magnesium telluromolybdate [P2_12_12, #18], H_{i} defect; r²SCAN+rVV10 with HSE06 band edges; unpaired electron count at charge -1 2
AlBa3F9 [Pnma, #62], Y_{Ba} defect, 4c position, (x, y, z) = (0.17, 0.25, 0.54); r²SCAN with HSE06 band edges (remark: further charges may be stable); unpaired electron count at charge -3 2
TiSc2CaO6 [R3, #146], V_{Ca} defect; r²SCAN with HSE06 band edges; unpaired electron count at charge +1 1; unpaired electron count at charge 0 0.00
triclinic magnesium pyrovanadate, Vac_{Mg} defect, 2i site at (0.01, 0.29, 0.08); r²SCAN with HSE06 band edges; unpaired electron count at charge 0 0.00
potassium triniobate [Cmcm, #63], O_{i} defect; r²SCAN with HSE06 band edges; unpaired electron count at charge +2 0.00
double perovskite NbInSr2O6 [P2_1/c, #14], V_{Nb} defect; r²SCAN with HSE06 band edges; unpaired electron count at charge +3 2; unpaired electron count at charge +2 1; unpaired electron count at charge +1 0.00; unpaired electron count at charge -1 0.00
TmMoO4F [C2/m], O on F's site; r²SCAN with HSE06 band edges; unpaired electron count at charge +2 1
LaV2O9I [Pbcm, #57], Ni_{V} defect, 4c position, (x, y, z) = (0.47, 0.25, 0); r²SCAN with HSE06 band edges; unpaired electron count at charge +1 2